Relaxed structures from a DFT study of interstitial Cu at the Al core of the perfect 60° dislocation in AlAs (F-43m)

They can include metastable forms and reference structures, such as a clean host or a free molecule. Learned potentials proposed many of the starting structures, and made any amorphous part.

The defect in the dipole's cell (Al288As288Cu, net moment 1 μB), relaxed in r2SCAN:
577
Lattice="18.933 -19.7561 -0.9002 22.6942 19.7561 0.4501 0 0 16.0645" pbc="T T T"
As 24.763 -0.435 -0.259
As 23.007 -3.708 -0.016
Al 18.321 -2.873 -0.028
Al 25.31 -2.858 -0.011
Cu 31.371 -0.724 0.02
As 20.878 -6.991 0.146
Al 23.185 -6.169 0.119
As 16.083 -3.749 0.067
As 30.354 -3.226 0.131
As 20.676 -16.87 0.207
Al 23.049 -16.032 0.204
As 23.212 -13.56 0.228
Al 25.572 -12.76 0.239
As 25.631 -10.261 0.212
Al 20.94 -9.453 0.211
Al 27.975 -9.414 0.246
As 27.99 -6.872 0.176
Al 16.262 -6.192 0.217
Al 30.34 -5.949 0.231
Al 16.165 -16.039 0.261
As 16.297 -13.589 0.325
Al 18.601 -12.744 0.26
As 18.635 -10.288 0.262
Al 14.065 -9.494 0.387
As 14.005 -7.067 0.395
Al 11.622 -3.013 0.424
Al 33.035 -2.777 0.422
As 11.115 -0.633 0.352
As 11.779 -10.313 0.514
Al 9.46 -6.381 0.624
As 40.499 -0.435 0.604
Al 36.154 0.463 0.593
As 7.14 -7.067 0.734
As 33.803 -0.41 0.664
As 9.449 -3.997 0.752
As 36.552 2.88 0.777
Al 5.169 -2.843 0.887
Al 34.481 7.032 0.902
Al 32.155 3.936 0.968
As 32.164 6.336 1.007
As 5.752 -0.428 1.081
Al 8.191 0.34 1.079
Al 1.24 0.449 1.05
As 8.857 2.761 1.13
As 29.88 3.176 1.144
Al 29.843 10.276 1.113
Al 11.357 3.468 1.247
As 11.33 6.02 1.228
Al 27.574 7.081 1.202
As 13.673 9.469 1.238
As 27.539 9.503 1.214
As 25.318 6.19 1.314
Al 13.66 6.942 1.297
As 20.682 9.449 1.332
Al 16.024 10.277 1.307
Al 22.99 10.291 1.305
As 16.095 12.765 1.305
As 23.049 12.75 1.33
Al 18.456 13.568 1.346
Al 25.356 13.608 1.29
As 16.243 2.847 1.427
Al 25.449 3.744 1.379
As 18.408 6.156 1.371
Al 20.718 6.986 1.366
As 18.666 16.034 1.402
As 25.54 16.063 1.369
Al 21.046 16.887 1.411
As 14.408 -0.526 1.523
Al 30.212 0.814 1.511
As 23.204 2.863 1.476
Al 18.552 3.688 1.461
Al 16.649 0.393 1.63
As 21.335 -0.438 1.723
Al 23.594 0.425 1.721
As 28.135 -0.331 1.801
As 19.507 -3.715 2.003
As 26.603 -3.644 2.038
Al 21.785 -2.876 1.964
As 24.401 -6.971 2.14
Al 19.698 -6.17 2.147
Al 14.91 -2.915 2.055
Al 28.917 -2.68 2.098
Al 19.562 -16.032 2.224
Al 22.058 -12.738 2.237
As 22.109 -10.269 2.22
Al 24.438 -9.449 2.211
As 17.418 -7.016 2.225
Al 26.724 -6.118 2.167
As 17.23 -16.899 2.261
As 19.73 -13.572 2.262
Al 15.183 -12.752 2.347
As 29.124 -10.309 2.27
Al 17.486 -9.466 2.275
As 31.483 -6.857 2.27
As 15.2 -10.313 2.38
Al 12.86 -6.269 2.419
Al 33.874 -6.14 2.409
As 12.734 -3.851 2.414
Al 10.628 -9.542 2.544
As 34.049 -3.664 2.477
Al 36.486 -2.867 2.514
As 10.602 -7.139 2.607
As 37.059 -0.445 2.638
Al 39.434 0.425 2.627
Al 32.582 0.636 2.572
Al 6.054 -6.219 2.765
Al 8.447 -3.107 2.798
Al 35.487 3.76 2.803
As 6.135 -3.785 2.871
As 33.197 3.002 2.914
As 35.582 6.189 2.886
Al 31.021 7.096 3.042
As 9.015 -0.734 3.102
As 2.31 -0.411 3.053
Al 4.689 0.442 3.086
As 5.249 2.875 3.11
Al 7.681 3.633 3.135
As 30.995 9.505 3.1
Al 28.751 3.91 3.178
As 7.79 6.129 3.153
As 28.725 6.321 3.2
Al 10.162 6.913 3.217
Al 12.505 10.35 3.224
Al 26.411 10.316 3.238
As 12.66 2.735 3.286
As 14.881 6.137 3.325
Al 24.169 7.012 3.327
As 17.195 9.448 3.323
As 24.125 9.462 3.307
Al 19.526 10.271 3.34
As 26.442 12.754 3.284
Al 21.929 13.58 3.347
Al 13.127 0.268 3.432
As 26.575 2.932 3.411
Al 14.986 3.648 3.398
As 21.885 6.163 3.38
Al 17.214 6.97 3.367
As 19.598 12.739 3.352
As 22.139 16.039 3.41
Al 24.479 16.914 3.392
As 19.759 2.862 3.493
Al 22.039 3.707 3.471
As 17.869 -0.44 3.684
Al 20.137 0.415 3.693
As 24.779 -0.423 3.779
Al 26.99 0.53 3.751
As 23.011 -3.703 4.001
Al 18.321 -2.872 3.989
Al 25.315 -2.852 4.007
Al 23.187 -6.166 4.134
As 16.082 -3.749 4.084
As 20.673 -16.872 4.224
Al 23.046 -16.035 4.22
As 23.207 -13.565 4.244
As 25.621 -10.274 4.228
Al 20.939 -9.454 4.226
As 20.879 -6.991 4.162
As 27.968 -6.91 4.192
Al 16.262 -6.192 4.233
As 30.337 -3.404 4.151
Al 16.13 -16.054 4.275
As 16.287 -13.6 4.34
Al 25.567 -12.768 4.255
Al 18.592 -12.749 4.276
As 18.633 -10.291 4.278
Al 27.961 -9.432 4.263
Al 30.297 -5.968 4.252
Al 14.066 -9.494 4.403
As 14.005 -7.067 4.411
Al 11.622 -3.012 4.441
As 11.117 -0.632 4.37
As 11.779 -10.314 4.529
Al 32.876 -2.747 4.452
Al 9.461 -6.381 4.64
As 40.501 -0.441 4.621
As 33.511 -0.341 4.622
Al 35.933 0.439 4.623
As 7.142 -7.066 4.75
As 9.45 -3.997 4.768
As 36.511 2.851 4.788
Al 5.17 -2.845 4.904
Al 34.483 7.03 4.915
Al 32.177 3.92 4.961
As 32.169 6.324 5.02
As 5.754 -0.43 5.096
Al 8.192 0.339 5.094
Al 1.239 0.448 5.066
As 8.857 2.76 5.146
As 29.909 3.132 5.146
Al 29.845 10.277 5.13
As 11.33 6.019 5.243
Al 27.574 7.089 5.223
As 27.54 9.509 5.235
Al 11.357 3.468 5.262
As 25.318 6.2 5.338
Al 13.659 6.944 5.311
As 20.683 9.449 5.349
As 13.67 9.47 5.251
Al 16.022 10.277 5.322
Al 22.991 10.291 5.324
As 23.05 12.749 5.347
As 16.094 12.764 5.322
Al 25.358 13.604 5.31
As 16.243 2.848 5.444
Al 25.44 3.757 5.415
As 18.408 6.156 5.388
Al 20.719 6.986 5.385
Al 18.455 13.568 5.361
As 18.666 16.033 5.418
As 25.542 16.059 5.387
Al 21.044 16.883 5.427
As 14.407 -0.525 5.54
As 23.201 2.865 5.499
Al 18.553 3.689 5.479
Al 16.648 0.394 5.648
As 21.334 -0.437 5.743
Al 23.591 0.427 5.742
As 28.24 -0.358 5.77
As 19.509 -3.714 6.019
Al 21.787 -2.874 5.98
Al 30.23 0.922 6.027
As 26.61 -3.647 6.054
Al 14.91 -2.914 6.072
Al 28.952 -2.751 6.104
Al 19.552 -16.035 6.235
As 22.106 -10.271 6.236
Al 24.435 -9.451 6.227
As 17.419 -7.014 6.241
As 24.398 -6.973 6.157
Al 19.7 -6.169 6.163
Al 26.723 -6.127 6.179
As 17.217 -16.903 6.269
As 19.725 -13.575 6.276
Al 22.054 -12.74 6.252
As 29.123 -10.316 6.286
Al 17.489 -9.463 6.291
As 31.478 -6.875 6.28
Al 15.188 -12.746 6.363
As 15.203 -10.308 6.396
Al 12.861 -6.27 6.436
Al 33.862 -6.131 6.417
As 12.735 -3.851 6.43
As 34.032 -3.65 6.454
Al 36.471 -2.865 6.522
Al 10.63 -9.542 6.559
As 10.602 -7.139 6.623
As 37.021 -0.44 6.611
Al 39.403 0.423 6.621
Al 32.646 0.683 6.726
Al 6.054 -6.223 6.783
Al 8.447 -3.109 6.814
Al 35.511 3.776 6.82
As 6.135 -3.788 6.888
As 33.221 3.05 6.945
As 35.589 6.203 6.904
As 9.014 -0.736 7.117
As 2.314 -0.412 7.065
Al 4.691 0.442 7.101
As 5.249 2.874 7.126
Al 31.032 7.092 7.055
As 30.998 9.502 7.115
Al 7.681 3.631 7.151
Al 28.773 3.915 7.179
As 7.789 6.126 7.169
As 28.734 6.321 7.214
Al 10.161 6.91 7.234
Al 12.505 10.345 7.242
As 12.659 2.735 7.302
As 14.879 6.138 7.34
As 17.193 9.448 7.338
As 24.126 9.464 7.328
Al 26.417 10.306 7.265
As 26.445 12.746 7.305
Al 13.125 0.268 7.448
As 26.602 2.913 7.417
Al 14.984 3.648 7.413
As 21.887 6.164 7.4
Al 17.212 6.97 7.382
Al 24.171 7.016 7.351
Al 19.524 10.271 7.355
As 19.596 12.738 7.366
Al 21.927 13.579 7.363
As 22.139 16.038 7.425
Al 24.478 16.915 7.407
As 19.76 2.863 7.512
Al 22.041 3.707 7.494
As 17.87 -0.439 7.702
Al 20.137 0.416 7.712
Al 27.035 0.499 7.736
As 24.809 -0.428 7.781
As 23.015 -3.703 8.017
Al 18.321 -2.872 8.005
Al 25.322 -2.86 8.022
As 16.083 -3.748 8.1
As 20.669 -16.872 8.234
Al 23.043 -16.036 8.234
As 25.62 -10.275 8.244
Al 20.939 -9.453 8.243
As 20.879 -6.99 8.178
As 27.97 -6.912 8.207
Al 16.262 -6.191 8.25
Al 23.187 -6.166 8.151
As 30.354 -3.415 8.175
Al 16.137 -16.054 8.292
As 23.206 -13.566 8.259
Al 25.565 -12.769 8.27
Al 18.594 -12.749 8.292
As 18.633 -10.29 8.294
Al 27.961 -9.434 8.277
Al 30.306 -5.981 8.264
As 16.29 -13.599 8.357
Al 14.066 -9.493 8.419
As 14.006 -7.066 8.427
As 11.115 -0.634 8.385
As 11.78 -10.312 8.547
Al 11.621 -3.014 8.457
Al 32.904 -2.762 8.459
As 40.493 -0.438 8.615
Al 35.991 0.43 8.643
Al 9.46 -6.384 8.657
As 33.61 -0.373 8.68
As 7.141 -7.074 8.768
As 9.448 -3.999 8.785
As 36.524 2.851 8.807
Al 5.171 -2.844 8.918
Al 34.485 7.033 8.933
Al 32.182 3.931 8.989
As 32.169 6.332 9.044
As 5.756 -0.43 9.111
Al 8.194 0.339 9.111
Al 1.234 0.448 9.072
Al 29.846 10.269 9.148
As 8.857 2.76 9.162
As 29.919 3.111 9.16
Al 11.357 3.467 9.279
As 11.329 6.017 9.26
Al 13.659 6.941 9.328
Al 27.593 7.052 9.257
As 13.67 9.465 9.269
As 27.547 9.481 9.258
Al 16.019 10.279 9.335
Al 22.988 10.292 9.341
As 16.089 12.766 9.329
Al 25.356 13.609 9.323
Al 25.464 3.746 9.426
As 18.405 6.156 9.403
As 25.326 6.189 9.353
Al 20.715 6.987 9.4
As 20.68 9.45 9.364
As 23.049 12.75 9.363
Al 18.451 13.569 9.373
As 18.661 16.034 9.423
As 25.543 16.062 9.4
Al 21.04 16.885 9.437
As 16.24 2.848 9.46
As 23.219 2.863 9.513
Al 18.55 3.689 9.494
As 14.404 -0.527 9.556
Al 16.645 0.394 9.663
As 21.349 -0.435 9.754
As 28.255 -0.362 9.787
Al 23.612 0.424 9.75
As 19.51 -3.712 10.034
Al 21.788 -2.874 9.995
Al 30.267 0.893 10.029
As 26.615 -3.649 10.071
Al 14.909 -2.915 10.088
Al 28.959 -2.755 10.117
Al 24.436 -9.451 10.243
As 24.399 -6.972 10.173
Al 19.7 -6.168 10.179
Al 26.725 -6.128 10.193
As 17.228 -16.901 10.286
Al 19.56 -16.033 10.251
As 19.728 -13.573 10.293
Al 22.057 -12.739 10.268
As 22.107 -10.27 10.253
As 29.122 -10.316 10.302
Al 17.49 -9.463 10.308
As 17.42 -7.013 10.257
As 31.479 -6.878 10.3
Al 15.191 -12.745 10.379
As 15.204 -10.307 10.413
Al 33.866 -6.141 10.431
As 12.733 -3.853 10.447
Al 12.859 -6.272 10.452
As 34.042 -3.662 10.471
Al 36.483 -2.871 10.537
Al 10.627 -9.546 10.577
As 10.6 -7.143 10.64
As 37.077 -0.453 10.624
Al 39.44 0.422 10.635
Al 32.68 0.684 10.72
Al 6.053 -6.221 10.796
Al 8.446 -3.108 10.831
Al 35.517 3.779 10.834
As 6.134 -3.786 10.904
As 35.591 6.204 10.922
As 33.228 3.051 10.969
As 9.014 -0.735 11.135
As 2.312 -0.41 11.074
Al 4.69 0.442 11.113
As 5.248 2.875 11.139
Al 31.03 7.084 11.081
As 30.995 9.494 11.136
Al 7.68 3.632 11.166
As 7.789 6.126 11.184
As 28.754 6.251 11.249
Al 10.16 6.91 11.249
As 12.659 2.735 11.319
Al 28.823 3.824 11.263
As 24.124 9.461 11.34
Al 12.505 10.343 11.259
Al 26.411 10.315 11.268
As 26.442 12.752 11.315
As 26.611 2.91 11.442
Al 14.983 3.648 11.431
As 14.878 6.138 11.359
As 21.884 6.163 11.411
Al 17.211 6.97 11.398
Al 24.169 7.009 11.362
As 17.192 9.448 11.351
Al 19.523 10.271 11.37
As 19.596 12.739 11.378
Al 21.927 13.581 11.377
As 22.14 16.04 11.434
Al 24.479 16.917 11.42
Al 13.125 0.268 11.465
As 19.76 2.862 11.523
Al 22.041 3.706 11.502
As 17.87 -0.44 11.713
Al 20.137 0.414 11.72
As 24.816 -0.429 11.795
Al 27.042 0.504 11.753
As 23.012 -3.703 12.031
Al 18.321 -2.873 12.02
Al 25.318 -2.861 12.035
As 16.082 -3.75 12.115
Al 23.049 -16.034 12.25
As 20.881 -6.99 12.195
As 27.971 -6.909 12.223
Al 23.188 -6.166 12.167
As 30.351 -3.408 12.196
As 20.677 -16.87 12.251
Al 16.149 -16.05 12.308
As 23.209 -13.564 12.275
Al 25.568 -12.767 12.286
Al 18.598 -12.747 12.309
As 18.635 -10.289 12.31
As 25.622 -10.273 12.26
Al 20.941 -9.452 12.259
Al 27.963 -9.431 12.292
Al 16.26 -6.193 12.265
Al 30.304 -5.972 12.275
As 16.293 -13.597 12.373
Al 14.063 -9.497 12.435
As 14.004 -7.069 12.443
As 11.115 -0.633 12.404
Al 11.621 -3.013 12.473
Al 32.904 -2.777 12.468
As 11.776 -10.32 12.564
As 33.676 -0.4 12.64
As 40.518 -0.44 12.632
Al 36.05 0.432 12.638
Al 9.459 -6.382 12.673
As 7.14 -7.068 12.782
As 9.449 -3.998 12.801
As 36.534 2.856 12.821
Al 5.168 -2.843 12.935
Al 32.17 3.903 13.014
Al 34.479 7.023 12.951
As 5.75 -0.427 13.128
Al 8.19 0.34 13.127
Al 1.25 0.449 13.089
As 32.164 6.309 13.067
As 8.856 2.761 13.179
Al 27.577 7.077 13.242
Al 29.842 10.275 13.161
As 29.966 2.961 13.266
Al 11.356 3.468 13.296
As 11.329 6.02 13.277
Al 13.659 6.944 13.347
As 13.67 9.47 13.289
As 27.539 9.5 13.257
As 16.097 12.76 13.342
Al 25.355 13.609 13.338
Al 25.454 3.737 13.446
As 18.406 6.156 13.418
As 25.322 6.184 13.363
Al 20.716 6.986 13.415
As 20.68 9.45 13.379
Al 16.023 10.275 13.352
Al 22.988 10.292 13.354
As 23.047 12.752 13.378
Al 18.457 13.565 13.389
As 18.676 16.03 13.437
As 25.539 16.064 13.417
As 16.242 2.848 13.475
As 23.207 2.862 13.523
Al 18.552 3.689 13.508
Al 21.052 16.885 13.452
As 14.408 -0.526 13.572
Al 16.649 0.394 13.678
As 21.336 -0.439 13.763
As 28.231 -0.346 13.807
Al 23.596 0.423 13.755
Al 21.786 -2.876 14.011
As 19.508 -3.714 14.05
As 26.6 -3.648 14.085
Al 14.91 -2.915 14.104
Al 28.922 -2.712 14.107
As 24.401 -6.972 14.191
Al 19.699 -6.169 14.195
Al 26.725 -6.121 14.207
As 17.238 -16.897 14.302
Al 19.568 -16.031 14.268
As 19.732 -13.571 14.31
Al 22.06 -12.737 14.284
As 22.11 -10.269 14.269
As 29.125 -10.307 14.319
Al 17.488 -9.464 14.323
Al 24.439 -9.449 14.259
As 17.418 -7.015 14.273
As 31.488 -6.856 14.312
Al 15.19 -12.748 14.394
As 15.201 -10.31 14.429
Al 33.884 -6.148 14.446
Al 30.251 0.779 14.435
Al 12.86 -6.27 14.468
As 12.735 -3.852 14.462
As 34.072 -3.673 14.465
Al 36.507 -2.874 14.55
Al 10.628 -9.542 14.592
As 37.109 -0.455 14.63
Al 39.465 0.424 14.648
As 10.601 -7.14 14.656
Al 32.898 0.65 14.688
Al 6.053 -6.22 14.813
Al 8.446 -3.108 14.846
As 6.133 -3.785 14.919
Al 35.523 3.772 14.851
As 35.588 6.198 14.938
As 33.224 3.04 14.998
As 2.309 -0.408 15.1
Al 4.688 0.444 15.134
Al 31.018 7.096 15.089
As 30.995 9.505 15.148
As 9.013 -0.734 15.15
As 5.249 2.876 15.158
Al 7.681 3.634 15.184
Al 28.775 3.914 15.201
As 7.791 6.13 15.201
As 28.723 6.322 15.235
As 12.66 2.735 15.334
Al 10.162 6.914 15.267
Al 26.412 10.312 15.283
Al 12.507 10.351 15.28
As 26.442 12.751 15.33
As 26.604 2.898 15.449
Al 14.985 3.648 15.446
As 14.88 6.137 15.374
As 21.886 6.162 15.426
Al 17.213 6.97 15.415
Al 24.17 7.011 15.373
As 17.194 9.449 15.37
As 24.124 9.462 15.354
Al 19.525 10.271 15.388
As 19.596 12.74 15.399
Al 21.927 13.582 15.395
Al 24.477 16.918 15.439
Al 13.126 0.268 15.48
As 19.758 2.862 15.539
Al 22.039 3.705 15.517
As 22.138 16.042 15.457
As 17.872 -0.44 15.731
Al 20.14 0.414 15.737
Al 26.99 0.467 15.772
